| crystal | symmetry | system | method | calculated E_g [eV] |
|---|---|---|---|---|
| ZrTi3N4 | C2/m | - | WC | 0.00 |
| ordered Ge0.5Sn2.5N4 | Pm | - | HSE06@PBE | 1.18 |
| ZnSiN2 | P3m1 | +1.5% shear deformation between [11-20] and [1-100] | PBE0@PBE | 2.69 |
| HfMo5CN5 | P3m1 | - | SCAN | 0.00 |